LDA predicts that wurtzite GaN alloyed with Li and Hf at 4.17% and 8.33% of the cation sites, respectively (fully relaxed, one Ga42Hf4Li2N48 SQS, uniform switching through the layered hexagonal (P6_3/mmc) structure) (remark: the same calculation in r2SCAN+rVV10 missed its lab check; real films switch at far lower fields) has an intrinsic coercive field from the maximum slope of the switching path, forward of 31.8 MV/cm and an intrinsic Ec from the steepest slope of the path (backward) of 30.3 MV/cm.
GGA-PBEsol predicts that polar orthorhombic (Pca21) HfO2 with Sc on 12.5% of the cation sites and compensating vacancies on 3.12% of the O sites ((111) film at -2% biaxial strain, one quasi-random Hf28Sc4O62 cell, uniform polarization reversal with oxygen crossing the cation planes, through Pbcm) (remark: the same calculation in r2SCAN+rVV10 missed its lab check; includes an atom's hop to another site; real films switch at far lower fields) has an intrinsic coercive field from the maximum slope of the switching path, forward of 20.2 MV/cm and an intrinsic Ec from the steepest slope of the path (backward) of 21.7 MV/cm.
GGA-PBEsol gives wurtzite-type ZnS with calcium substituted on 25% of the cation sites (fully relaxed, one Zn36Ca12S48 SQS, uniform switching through the layered hexagonal (P6_3/mmc) structure) (remark: the same calculation in r2SCAN+rVV10 missed its lab check; real films switch at far lower fields) an intrinsic coercive field from the maximum slope of the switching path, forward of 23.8 MV/cm and an intrinsic Ec from the steepest slope of the path (backward) of 22.3 MV/cm.
GGA-PBEsol predicts that Pca2₁ Hf0.75Zr0.25O2 with 12.5% Y on cation sites, compensated by vacancies on 3.12% of O sites (stress-free boundary conditions, one quasirandom Hf21Zr7Y4O62 simulation cell, whole-cell polarization switching that swaps polar and spacer layers) (remark: the same calculation in r2SCAN+rVV10 missed its lab check; real films switch at far lower fields) has an intrinsic coercive field from the maximum slope of the switching path, forward of 7.6 MV/cm and an intrinsic Ec from the steepest slope of the path (backward) of 1.7 MV/cm.